Computed values

## Mg2CdO3 in Cc
r²SCAN results
root-mean-square displacement of Mg along one axis at 0 K: 0.050 Å
root-mean-square displacement of Cd along one axis at 0 K: 0.040 Å
root-mean-square displacement of O along one axis at 0 K: 0.055 Å

## NaCl-type gadolinium monotelluride
r2SCAN+rVV10 results
scattering efficiency of the most intense Raman band: 0 ×10⁻⁹ per cm per sr
Raman scattering efficiency integrated over the whole spectrum: 0 ×10⁻⁹ per cm per sr

## VF3·2H2O in P21/c
r2SCAN+U+rVV10 and HSE06 results
total (electronic + ionic) dielectric constant: 5

## YNb3S6 in P63/mcm, at 600 kelvin
r²SCAN results
intragranular κ_lat along the a axis (grain size 100 nm): 4.7 W/m·K
grain-interior phonon thermal conductivity parallel to b at 100 nm grain size: 4.7 W/m·K
κL along c in a single 100 nm grain: 2.0 W/m·K

## Li2CdGeO4 in Pmn21
r²SCAN results
root-mean-square displacement of Li along one axis at 0 K: 0.079 Å
root-mean-square displacement of Cd along one axis at 0 K: 0.041 Å
root-mean-square displacement of Ge along one axis at 0 K: 0.037 Å
root-mean-square displacement of O along one axis at 0 K: 0.057 Å

## LiMnSb in P4/nmm, at 300 kelvin
r²SCAN results
phonon thermal conductivity (κph): 6.9 W/m·K
κ_lat without phonon-isotope scattering: 7.0 W/m·K
lattice thermal conductivity κL for 100 nm grains: 3.9 W/m·K
lattice thermal diffusivity: 4.1 mm²/s
isochoric heat capacity per unit volume: 1.71 MJ/(m³ K)
specific-heat-weighted anharmonic phonon linewidth in percent of frequency: 1.3

## MgCuAs in P4/nmm
r2SCAN + spin-orbit coupling results
remark: The undoped crystal's own electrons and holes change the coefficient by 10 μV/K or more up to 10¹⁹ per cm³ at 300 K, up to 10²⁰ at 600 K and up to 10²⁰ at 900 K, and the second set's often at heavier doping and lower temperature too. Those values hang on the gap, and on giving electrons and holes the same relaxation time. r2SCAN usually makes a gap too narrow. HSE06 gives these bands a gap of 0.16 eV
intrinsic Seebeck coefficient along the a axis at room temperature: 145 μV K⁻¹
intrinsic Seebeck coefficient along the a axis at 600 K: 102 μV K⁻¹
intrinsic Seebeck coefficient along the a axis at 900 K: 76 μV K⁻¹
thermoelectric power of the undoped crystal parallel to the c axis at room temperature: -49 μV K⁻¹
thermoelectric power of the undoped crystal parallel to the c axis at 600 K: -24 μV K⁻¹
thermoelectric power of the undoped crystal parallel to the c axis at 900 K: -29 μV K⁻¹

## Na2Fe(SO4)F3 in P21/m
r2SCAN+U and HSE06 results
total (electronic + ionic) dielectric constant: 8

## Sr2Ca2In2N in I41/amd
r²SCAN results
phonon energy at which the cumulative resistivity at 77 K reaches 50% of its total: 8.8 meV

## BaGaAlO4 in C2
r²SCAN results
refractive index n for polarisation along θ = 37° from z, φ = 180° from x: 1.722
index of refraction for b-polarized light: 1.744
refractive index n for polarisation along θ = 53° from z, φ = 0° from x: 1.755

## strontium metaphosphate in P21/c
HSE results
optical dielectric constant: 2.40
refractive index n: 1.55
linear birefringence: 0.012
normal-incidence reflectivity from ε∞: 0.046
electronic polarisability: 9.72 Å³ per formula unit
measured: SrP2O6 (amorphous): refractive index = 1.5614 (at 546 nm)

## NiMnTi2O6 in R3
r2SCAN+U results
specific heat at constant volume at 298 K: 0.620 J g⁻¹ K⁻¹

## Ba3NbP3O in Pnma, at 300 kelvin
r2SCAN+rVV10 results
phonon thermal conductivity (κph): 2.4 W/m·K
κ_lat without phonon-isotope scattering: 2.5 W/m·K
lattice thermal conductivity κL for 100 nm grains: 1.5 W/m·K
lattice thermal diffusivity: 2.0 mm²/s
isochoric heat capacity per unit volume: 1.25 MJ/(m³ K)
specific-heat-weighted anharmonic phonon linewidth in percent of frequency: 2.1

## B4CO4 in I-4
r²SCAN results
maximum longitudinal piezoelectric coefficient e33*: 0.82 C/m2
highest longitudinal piezoelectric charge constant d: 1.4 pC/N
max. piezo charge constant d (shear mode): 2.5 pC/N
absolute hydrostatic piezoelectric constant dh: 0.0 pC/N
maximum longitudinal g coefficient: 21.2 mV m/N
maximum thickness-mode electromechanical coupling coefficient k_t²: 1.5 %

## Heusler Rh2MnAl
GGA-PBEsol results
300 K current-weighted mean free path of conduction electrons: 8.7 nm
current spin polarisation magnitude abs(P): 0.0 %

## Li4TaNb3O12 in R3
r²SCAN results
optical dielectric constant: 4.86
ionic dielectric constant: 31.2
refractive index n: 2.20
linear birefringence: 0.038
normal-incidence reflectivity from ε∞: 0.141
electronic polarisability: 28.4 Å³ per formula unit

## Sc3IrC4 in Immm
r²SCAN results
smallest carbon–carbon separation d_min: 1.45 Å
closest Ir–C contact distance: 2.16 Å
closest Sc–C contact distance: 2.33 Å

## Ca10(AsO4)6Se in P-3
r²SCAN results
phonon contribution to the Helmholtz free energy (T = 50 K): 67 meV/atom
phonon contribution to the Helmholtz free energy (T = 100 K): 65 meV/atom
phonon contribution to the Helmholtz free energy (T = 200 K): 54 meV/atom
phonon contribution to the Helmholtz free energy (T = 298 K): 36 meV/atom
phonon contribution to the Helmholtz free energy (T = 600 K): -56 meV/atom
phonon contribution to the Helmholtz free energy (T = 1000 K): -233 meV/atom

## tetragonal germania
r²SCAN results
electron-phonon contribution to the band gap temperature coefficient at room temperature (fixed lattice): -0.30 meV/K
electron-phonon zero-point renormalization of the band gap (fixed lattice): -368 meV
electron-phonon renormalization of the band gap at room temperature (fixed lattice): -405 meV

## Dy3(SeO3)4F in P63mc
r²SCAN results
frequency ω of the strongest infrared-active mode: 699 cm-1
integrated intensity of the strongest infrared absorption band: 2947 km/mol
total intensity of the IR-active modes: 10334 km/mol
maximum polar-mode LO frequency ωLO: 893 cm-1

## Be3Mn4Ge3O12Se in P-43n
r2SCAN+U results
remark: without LO-TO splitting
highest optical phonon frequency at Γ: 879 cm-1

## MoRu7 in P-6m2
r²SCAN results
root-mean-square displacement of Mo along one axis at 0 K: 0.031 Å
root-mean-square displacement of Ru along one axis at 0 K: 0.030 Å

## RbGdS2 in R-3m, at 600 kelvin
r2SCAN+rVV10 results
intragranular κ_lat along the a axis (grain size 100 nm): 2.0 W/m·K
grain-interior phonon thermal conductivity parallel to b at 100 nm grain size: 2.0 W/m·K
κL along c in a single 100 nm grain: 1.1 W/m·K

## NaCu3Te2 in R-3m, holes
HSE06 + spin-orbit coupling results
peak thermoelectric power factor per relaxation time at room temperature: 3.8 ×10¹⁰ W/(m K² s)
peak thermoelectric power factor per relaxation time at 600 K: 14 ×10¹⁰ W/(m K² s)
peak thermoelectric power factor per relaxation time at 900 K: 33 ×10¹⁰ W/(m K² s)

## Cs2NaFeF6 in Fm-3m, at 300 kelvin
r2SCAN+U results
phonon frequency at 50% of cumulative κ_lat (grain size 100 nm): 46 cm-1
phonon frequency at 90% of cumulative κ_lat (grain size 100 nm): 136 cm-1

## Sr3EuRhO6 in R-3c
r²SCAN results
maximum phonon frequency: 578 cm-1
zone-center wavenumber νLO of the highest longitudinal mode: 572 cm-1
arithmetic mean of the phonon frequencies: 278 cm-1
Debye temperature from the mean lattice vibrational frequency: 533 K
largest frequency gap in the phonon band structure: 13 cm-1
phonon zero-point energy EZP: 51.7 meV/atom

## Zr4O5N2 in I4cm
r²SCAN results
Zr-projected mean phonon frequency: 216 cm-1
O-projected mean phonon frequency: 444 cm-1
N-projected mean phonon frequency: 534 cm-1

## BaSn(PO4)2 in C2/m, conduction electrons
HSE06 + spin-orbit coupling results
peak thermoelectric power factor per relaxation time at room temperature: 3.3 ×10¹⁰ W/(m K² s)
peak thermoelectric power factor per relaxation time at 600 K: 8.8 ×10¹⁰ W/(m K² s)
peak thermoelectric power factor per relaxation time at 900 K: 16 ×10¹⁰ W/(m K² s)

## L21 Ru2FeSi
GGA-PBEsol results
300 K current-weighted mean free path of conduction electrons: 7.1 nm
current polarization (j_maj − j_min)/(j_maj + j_min): 15 %

## SnVO4 in I41md, at 300 kelvin
r2SCAN+U results
median mean free path of heat-carrying phonons: 14 nm
median vg (heat carriers): 3.8 km/s
median relaxation time of heat-carrying phonons: 3.1 ps

## cesium molybdenyl iodate in Pna21
r²SCAN results
αe: 6.16
hole Fröhlich coupling constant: 6.11
average ħω_LO: 48 meV

## ordered Mg0.2Hg0.8Te in P3m1
r2SCAN+rVV10 results
calculated Eg: 0.0 eV